## BaMnWO$_6$ (P312, No. 149)
GW (G0W0 from r2SCAN) results
calculated band-gap energy: 3.65 eV